Calculated properties

Calculations on a surface Ir atom (bonded to H and 9 Ir, and to P of the adsorbate; 1.1 Å below the adsorbate-free surface's top heavy atom) beside reacted PH3 (split into HP (on Ir and O), OH (with O from the slab, with no bond to the surface) and H (on Ir)) on Ir(111)-(2×2) with 0.25 ML of O in fcc sites (coverage 0.98 per nm²) with PBEsol ΔSCF on r²SCAN+rVV10 geometries (remark: its lab check passed, but had no case like this; other products may be lower) yield a core-level Ir 4f7/2 binding energy (from the Fermi level, calibrated to one measured line) of 60.77 eV and a core-level Ir 4f7/2 binding-energy shift (relative to the substrate's own line) of -0.04 eV.